Computed values

HfTaTi2N4 in Cmmm, on the lattice of HfZrTi2N4 | TM | calculated bandgap 0.00 eV
Sc2SeTe in P63/mmc | r²SCAN-L | electronic DOS in a window of about ±0.2 eV centered on the Fermi energy 0.650 states/eV per atom
FrBe2BO3F2 in R32 | BEEF-vdW | lowest Γ-point phonon frequency excluding acoustic modes (imaginary reported as negative) 59.89 cm⁻¹
ScY₂Mg₃ in P4/mmm | PET-OMAD-S (machine-learned potential) (remark: without LO-TO splitting) | maximum zone-center phonon frequency (no LO-TO splitting) 238 cm⁻¹
Mo₂WSe₂Te₄ in P3m1, biaxially strained by +2% in the (0001) plane | SCAN+rVV10 | calculated lowest direct bandgap 0.424 eV
MoCr₅Si₂ in P4̄m2 | DFT-r2SCAN | ΔEf -0.14 eV per atom
AlCuSc₂ in P4/mmm | DFT-r2SCAN (remark: without LO-TO splitting) | maximum zone-center phonon frequency (no LO-TO splitting) 287 cm⁻¹
MgPt₂La₂ in Immm | DFT-PBEsol | θD from elastic constants 201.3 K
AuTa₃ in P4/mmm | WC | electronic DOS in a window of about ±0.2 eV centered on the Fermi energy 0.918 states/eV per atom | average vF 3.649 10⁵ m/s | directionally averaged bare plasma frequency 4.909 eV | bare in-plane plasma frequency ωp,ab 4.795 eV | intraband plasma energy for polarisation parallel to the c axis 5.128 eV | (ρλ)_avg over directions 9.460 10⁻¹⁶ Ω m²
AlCoTi in I4mm, -1% uniaxial deformation along [001] | r²SCAN+rVV10 | electronic DOS in a window of about ±0.2 eV centered on the Fermi energy 0.924 states/eV per atom | average vF 2.195 10⁵ m/s | directionally averaged bare plasma frequency 3.374 eV | bare in-plane plasma frequency ωp,ab 3.276 eV | intraband plasma energy for polarisation parallel to the c axis 3.562 eV | (ρλ)_avg over directions 12.84 10⁻¹⁶ Ω m²
Ba3Be3AsP2H3 in R3 | evGW0@r²SCAN | calculated bandgap 2.38 eV
InZn₃AgS₅ in P1, P = 2 GPa | DFT-r2SCAN | first-shell In bond distance (max.) 2.492 Å | change in cell volume -2.644 %